Simulation summary

r2SCAN+rVV10 gives a free-standing (100) film of 5 cation layers cut from polar orthorhombic (Pca21) Hf0.5Zr0.5O2 (polar axis c, Hf and Zr in alternate planes, bare) (remark: not checked against measurements) a mean cation Bader charge in cation layer 1 (counted from the polarization's positive face) of 2.59 e, a mean cation Bader charge in cation layer 2 (counted from the polarization's positive face) of 2.66 e, a mean cation Bader charge in cation layer 3 (counted from the polarization's positive face) of 2.67 e, a mean cation Bader charge in cation layer 4 (counted from the polarization's positive face) of 2.66 e and a mean cation Bader charge in cation layer 5 (counted from the polarization's positive face) of 2.59 e.
r2SCAN+rVV10 predicts that a freestanding (010)-oriented HfO<sub>2</sub> thin film 8 cation layers thick, cut from the ferroelectric orthorhombic Pca2_1 phase (c-axis polarization, 2 H<sub>2</sub>O added to each side of the slab, in-plane cell area 26 Å²) (remark: not checked against measurements) has a mean cation Bader charge in cation layer 1 (counted from the surface, mean of both faces) of 2.66 e, a mean cation Bader charge in cation layer 2 (counted from the surface, mean of both faces) of 2.66 e, a mean cation Bader charge in cation layer 3 (counted from the surface, mean of both faces) of 2.66 e and a mean cation Bader charge in cation layer 4 (counted from the surface, mean of both faces) of 2.66 e.
r2SCAN+rVV10 predicts that an unsupported 3-cation-layer ZrO<sub>2</sub> (101) slab cleaved from the centrosymmetric orthorhombic Pbcn phase (indices based on a 5.0 × 5.6 × 5.2 Å unit cell, bare surfaces) (remark: not checked against measurements; the Pbcn crystal isn't quite a minimum; the film left that phase as it relaxed, and what it became depends on the search) has a mean cation Bader charge in cation layer 1 (counted from the face with the higher vacuum level) of 2.58 e, a mean cation Bader charge in cation layer 2 (counted from the face with the higher vacuum level) of 2.64 e and a mean cation Bader charge in cation layer 3 (counted from the face with the higher vacuum level) of 2.62 e.
r2SCAN+rVV10 gives a free-standing (001) film of 6 cation layers cut from anatase (I41/amd) TiO2 (bare) (remark: not checked against measurements) a mean cation Bader charge in cation layer 1 (counted from the surface, mean of both faces) of 2.28 e, a mean cation Bader charge in cation layer 2 (counted from the surface, mean of both faces) of 2.36 e and a mean cation Bader charge in cation layer 3 (counted from the surface, mean of both faces) of 2.36 e.
r2SCAN+rVV10 gives a freestanding ZnO thin film with (10-10) orientation and 6 cation layers derived from the wurtzite structure (P63mc) (2×1 surface unit cell, area 34 Å², NH<sub>3</sub> adsorbed on both sides, 1 on each) (remark: not checked against measurements; sensitive to the arrangement of H) a mean cation Bader charge in cation layer 1 (counted from the face with the higher vacuum level) of 1.24 e, a mean cation Bader charge in cation layer 2 (counted from the face with the higher vacuum level) of 1.26 e, a mean cation Bader charge in cation layer 3 (counted from the face with the higher vacuum level) of 1.27 e, a mean cation Bader charge in cation layer 4 (counted from the face with the higher vacuum level) of 1.27 e, a mean cation Bader charge in cation layer 5 (counted from the face with the higher vacuum level) of 1.26 e and a mean cation Bader charge in cation layer 6 (counted from the face with the higher vacuum level) of 1.24 e.
r2SCAN+rVV10 predicts that a free-standing rutile (P42/mnm) GeO<sub>2</sub>(001) slab with 16 cation layers (nothing adsorbed on either face) (remark: not checked against measurements) has a mean cation Bader charge in cation layer 1 (counted from the surface, mean of both faces) of 2.38 e, a mean cation Bader charge in cation layer 2 (counted from the surface, mean of both faces) of 2.53 e, a mean cation Bader charge in cation layer 3 (counted from the surface, mean of both faces) of 2.58 e, a mean cation Bader charge in cation layer 4 (counted from the surface, mean of both faces) of 2.58 e, a mean cation Bader charge in cation layer 5 (counted from the surface, mean of both faces) of 2.59 e and a mean cation Bader charge in cation layer 6 (counted from the surface, mean of both faces) of 2.59 e.
r2SCAN+rVV10 predicts that a (110) slab in vacuum with 9 cation layers cleaved from bulk rock-salt AlN (space group Fm-3m) (nothing adsorbed on either face) (remark: not checked against measurements) has a mean cation Bader charge in cation layer 1 (counted from the surface, mean of both faces) of 2.29 e, a mean cation Bader charge in cation layer 2 (counted from the surface, mean of both faces) of 2.46 e, a mean cation Bader charge in cation layer 3 (counted from the surface, mean of both faces) of 2.47 e, a mean cation Bader charge in cation layer 4 (counted from the surface, mean of both faces) of 2.47 e and a mean cation Bader charge in cation layer 5 (counted from the surface, mean of both faces) of 2.47 e.